Within PBEsol, Si: the Si(001) surface with 1 Br, 1 P and 1 Si added, structure 15bf5d is found to have an energy change from the start of -1.39 eV.
HfO2: monoclinic HfO2 with 2 Al added, and 2 Hf and 1 O removed, structure 0baa41 was studied in PBEsol, where its energy change from the start equals -0.68 eV.